First-principles data

When cubic Li₂AgAs [F-43m] is calculated with r2SCAN+rVV10, the frequency of the highest optical mode at q = 0 neglecting LO–TO splitting is 340 cm⁻¹.